Computed values

Within PBEsol + Kubo-Greenwood, randomly distributed La vacancies in LaSi2 (I41/amd, #141) (6.2 per 100 lattice sites, or 19% of the La sites, atoms at rest, averaged over directions) (remark: from only two cells) is found to have an electrical resistivity in the T → 0 limit of 55.0 μΩ·cm and a concentration-normalised residual resistivity of the defects of 8.8 μΩ cm per % of sites. The reaction La(dmae)2* + Cl* + Hdmae(g) → La(dmae)3* + HCl(g) (dmae = 2-dimethylaminoethoxide) at a top La atom (originally bonded to 8 Cl) on LaCl3(10-10) (1.96 nm² cell) was studied in RPBE//r²SCAN+rVV10 (remark: not checked against measurements), where its ligand-uptake reaction energy equals 1.50 eV. An O atom (bonded to 3 In and 1 Zn; 2.83 Å from the defect) at an O vacancy holding one H (charge +1; as H on metal; the missing O was bonded to 3 In; nearest metals In at 1.9 Å, In at 2.0 Å, In at 2.1 Å, Zn at 3.5 Å and In at 3.5 Å) in amorphous In-Zn mixed oxide with a molar In-to-Zn ratio of 5:1 was studied in r2SCAN meta-GGA (remark: not checked against measurements; a learned potential made the glass; without the cell's charged background, about 0.2 eV higher per unit of positive charge; with the core hole its sign may differ), where its ΔEB(O 1s, initial state) with respect to the pristine-film O average equals 0.52 eV and its initial-state O 1s core-level binding energy shift relative to the same atom in the defect-free structure equals -0.24 eV. Within optB86b-vdW on r²SCAN geometries, an Ag dopant on a Ni site in Ni2Al3 (P-3m1, #164) (remark: not checked against measurements) is found to have a solution energy of Ag relative to bulk Ag and bulk Ni of 1.67 eV. Within LAK on r²SCAN geometries, an O atom (bonded to 4 In; 3.38 Å from the defect) at interstitial H (charge +1; as a hydroxyl; nearest metals In at 2.4 Å, In at 2.6 Å, In at 2.7 Å, Ga at 2.8 Å and Ga at 2.8 Å) in a-In–Ga–Zn–O with cation ratio In:Ga:Zn = 4:1:1 (remark: such values missed their lab check; a learned potential made the glass; includes a lasting rearrangement of the glass) is found to have a ¹⁷O quadrupolar coupling constant C_Q of -1.36 MHz. Within RPBE, Cu diffusion along the Σ11 (113)[1-10] symmetric tilt grain boundary in fcc Al (remark: the same calculation in r2SCAN missed its lab check) is found to have a diffusion barrier of the Cu_AlV_Al pair along [1-10] of 0.31 eV, a diffusion barrier of the Cu_AlV_Al pair along [33-2] of 0.51 eV, an Em of the Cu interstitial/interstitialcy along [1-10] of 1.07 eV and an Em of the Cu interstitial/interstitialcy along [33-2] of 1.18 eV. Within rev-vdW-DF2, the band of the in-plane vibration of H bonded to three Mo (the lower in wavenumber of 2 such; one mode per cell) at the reacting site after the step N2H4 → NHNH2* + H* (N2H4 dissociates at a bond to H) on clean (110) surface of molybdenum (1.1 nm² cell) (remark: not checked against measurements; the product may have lower forms) is found to have an infrared band strength per cell for out-of-plane polarisation of 0.0 km/mol. Within r2SCAN meta-GGA, Nb on W's site next to interstitial H in 2H-WSe2 (P63/mmc) (2H polytype, at the measured lattice, charge 0, C2v symmetry, local vibrational mode: the 2nd highest of 4) is found to have a proportion of the vibrational mode's kinetic energy localised on the hydrogen of the defect of 1 and a vibration angle of the defect's H atom with respect to the c-axis of 90 deg. A complex of an O interstitial and a substitutional C dopant in Ge-I (at the measured lattice, charge 0, Cs symmetry, local vibrational mode: the 4th highest of 5) was studied in r2SCAN meta-GGA, where its proportion of the vibrational mode's kinetic energy localised on the carbon of the defect equals 0.94, its fraction of the mode's kinetic energy on a Ge atom 2.12 Å from the defect's C atom (larger fraction of 2 such atoms) equals 0.02, its kinetic energy fraction of the mode localized on the smaller contributor of the 2 Ge neighbors at 2.12 Å from the defect C equals 0.02 and its tilt of the defect C atom's oscillation direction away from ⟨110⟩ equals 0 deg. A complex of a Zr dopant on an Y site and a Si dopant on an Y site in cubic Y2O3 (in its lowest form at each charge) was studied in HSE06 hybrid DFT (remark: not checked against measurements), where its relaxation volume for q = -1, EF at the VBM equals -0.1 Å3 and its defect relaxation volume in charge state -1 at EF = E_CBM equals -4.8 Å3. adsorbed SiHCl3 on a CoSi(100) surface terminated by cobalt and silicon and already carrying 2.6 acetylacetonate ligands per square nanometer (1.56 nm² cell, acac: acetylacetonate) was studied in optB88-vdW//rev-vdW-DF2 (remark: the same calculation in rev-vdW-DF2 missed its lab check on clean surfaces), where its chemisorption or physisorption energy (negative if bound) equals -0.70 eV. Within r2SCAN meta-GGA, SiC (F-43m) (in shear on (110) along [001], other stresses relaxed) is found to have an E_strain at shear strain γ = 21% of 364.8 meV per atom, an E_strain at shear strain γ = 24.5% of 488.4 meV per atom, an E_strain at shear strain γ = 25.7% of 528.6 meV per atom, an E_strain at shear strain γ = 26.2% of 548.4 meV per atom, an E_strain at shear strain γ = 27.1% of 578.9 meV per atom and an E_strain at shear strain γ = 28% of 602.6 meV per atom.